compound & symmetry & theory & shear modulus [GPa] & elastic modulus (E) [GPa] \\
\hline
tetragonal Cu3AsTe4 & I-42m & r²SCAN & 22 & 59 \\